Compound  Symmetry  Theory  Calculated direct band gap [eV]
ordered Hf0.75Zr0.25O2  C2/m, monoclinic  HSEsol  5.277